Calculated properties

DFT (r2SCAN) run on Sc2In3GaN6 (P3m1), Ge substituting for In (site 1 of 3), 1 in 9 finished: lattice constant a = 3.222 Å, lattice constant c = 15.56 Å, mean distance from the doped site to its 6 nearest neighbours = 2.206 Å, change in volume per atom = -0.638 %
DFT (LDA) run on Au3InSbBi (P21/m) finished: density of states within about 0.4 eV of the Fermi level = 0.428 states/eV per atom